{"formula": "ZrNb3C2N2", "sg": "P3m1", "case": "neutral H interstitial (H_i), supercell of 32 atoms", "xc": "DFT (r2SCAN)", "maximum host-atom displacement [Å]": 0.053}
{"formula": "Ag8S3O", "sg": "F-43m", "xc": "PBE+D3(BJ)", "electron effective mass [m₀]": 0.39}
{"formula": "La5YTa2O14", "sg": "C2/m", "xc": "DFT (r2SCAN)", "volume per atom [Å3/atom]": 14.7}
{"formula": "ilmenite NaSbO3", "sg": "R-3", "case": "(11-20) face, film thickness 10.7 Å", "xc": "CHGNet 0.3.0 (machine-learned potential)", "γ_surf [J/m²]": 0.83}
{"formula": "Cd2As2O7", "case": "film, in (110) orientation,, ~11 Å thick, outermost O replaced by S", "xc": "PBEsol+D3(BJ)", "EA [eV]": 4.90}
{"formula": "ZnCd3Ge2Si2O12", "sg": "P1", "xc": "DFT (r2SCAN)", "formation enthalpy [eV per atom]": -1.88}
{"formula": "Pd4Co2Si3", "sg": "Amm2", "case": "(010) face, film thickness 10.3 Å", "xc": "DFT (PBEsol)", "mean density of states in a window of roughly ±0.2 eV centred on EF [states/eV per atom]": 0.659, "spin polarization P close to the Fermi level [%]": -37.55, "maximum spin magnetic moment on a single atom [μB]": 0.766}
{"formula": "Ag", "case": "film, in (0001) orientation,, ~7 Å thick, outermost Ag replaced by Cu", "xc": "DFT (PBE)", "E_vac − EF [eV]": 4.50}
{"formula": "Ca2Zr2SO5", "sg": "Pmn2_1", "xc": "SevenNet-l3i5 (machine-learned potential)", "formation enthalpy [eV per atom]": -2.95}
{"formula": "B1 AlN", "measured": "AlN (P63mc): shear modulus 131 GPa (ceramic, average over several tests, plate impact tests), Poisson's ratio 0.25 (ceramic, 298 K); AlN (hexagonal, P63mc): Young's modulus 310 GPa", "xc": "PET-MAD-S 1.6 (machine-learned potential)", "Hill shear modulus [GPa]": 202.0, "E_VRH [GPa]": 468.8, "C11 [GPa]": 388.4, "C12 [GPa]": 150.7, "C44 [GPa]": 288.3, "Poisson's ratio (Voigt–Reuss–Hill average)": 0.160}
{"formula": "Fe2NiSe3", "sg": "P2_1/m", "case": "two-dimensional crystal, 1 monolayer", "xc": "DFT (LDA)", "E_vac − EF [eV]": 4.48}
{"formula": "CsCl-type ScAg", "case": "Au replacing Ag (Au_Ag), on 1 of 16 sublattice sites", "xc": "DFT (PBEsol)", "mean density of states in a window of roughly ±0.4 eV centred on EF [states/eV per atom]": 1.010}
{"formula": "MgLa2O4", "sg": "I4/mmm", "xc": "DFT (PBEsol)", "electron effective mass [m₀]": 0.54}
{"formula": "TaNbW2C4", "sg": "P3m1", "case": "Bi replacing Nb (Bi_Nb), on 1 of 4 sublattice sites", "xc": "DFT (PBE)", "remark": "doubtful: it includes the strain energy of another functional's geometry", "substitutional energy [eV]": 7.63}
{"formula": "WMoSTe3", "sg": "Cm", "case": "two-dimensional crystal, 2L", "xc": "PBE+D3(BJ)", "cleavage energy Ecl [J/m²]": 0.60}
{"formula": "In2GaN2As", "sg": "Imm2", "case": "(010) face, film thickness 5.6 Å", "xc": "DFT (PBEsol)", "mean density of states in a window of roughly ±0.2 eV centred on EF [states/eV per atom]": 0.196}
{"formula": "4H-SiC", "case": "neutral missing C atom (V_C) (site 2 of 2), 32-atom simulation cell, Si-rich chemical potentials", "xc": "DFT (PBEsol)", "formation enthalpy [eV]": 3.34}
{"formula": "PbSnS2", "sg": "R-3m", "xc": "MS2", "remark": "doubtful: it includes the strain energy of another functional's geometry", "formation enthalpy [eV per atom]": -0.46}
{"formula": "WMo3N4", "sg": "P-3m1", "case": "Nb replacing W (Nb_W), on 1 of 4 sublattice sites", "xc": "PET-MAD-S 1.6 (machine-learned potential)", "substitutional energy [eV]": -1.93}
{"formula": "Hg2SeS", "sg": "P-4m2", "xc": "DFT (PBEsol)", "calculated energy band gap [eV]": 0.00}
{"formula": "AgBi2S3Br", "sg": "P2_1/m", "case": "(010) face, film thickness 10.0 Å", "xc": "DFT (PBEsol)", "ionization potential [eV]": 5.28}
{"formula": "Cs2Pd2PtSe4", "sg": "Fmmm", "xc": "DFT (LDA)", "electron effective mass [m₀]": 1.05}
{"formula": "Ni3Te2", "sg": "P21/m", "xc": "DFT (PBE)", "mean density of states in a window of roughly ±0.2 eV centred on EF [states/eV per atom]": 0.850}
{"formula": "Zn2CdSb2P4", "sg": "P-42m", "xc": "DFT (PBE)", "density [g/cm^3]": 4.497, "average distance from each atom to its closest neighbor [Å]": 2.603, "unit cell dimension a [Å]": 6.018, "unit cell dimension c [Å]": 6.226, "average distance from Zn to its 4 nearest neighbors [Å]": 2.566, "average distance from Cd to its 4 nearest neighbors [Å]": 2.750}